Calculated properties

With rev-vdW-DF2, we obtain for RhH(PF3)2 on the mixed aluminum/rhodium-terminated RhAl (110) surface a nearest-neighbour Rh_ads–Al_surf distance of 2.43 Å, a shortest bond from adsorbate Rh to surface Rh of 2.90 Å, a nearest-neighbour H_ads–Rh_surf distance of 1.73 Å, a longest Rh-P bond length in the adsorbate of 2.22 Å, a longest F-P bond length in the adsorbate of 1.59 Å and an intramolecular Rh–H bond length of the adsorbed species of 1.80 Å.